Calculated properties

- Ba4Hf2ZrPbO12 [I4/mmm]: r2SCAN (remark: doubtful: the cell and its end members may not have kept one structure) mixing enthalpy with respect to P4/mmm Ba2HfPbO6 and P4/mmm Ba2HfZrO6 -6.889 meV atom⁻¹
- CdZn2S3 [P3m1], neutral Cd vacancy, 24-atom cell: r2SCAN (remark: doubtful: the moment doesn't fit the electron count, so bands are partly filled on this k-mesh) total magnetic moment per cell 0.774 μB, max. atomic spin moment m_s 0.123 μB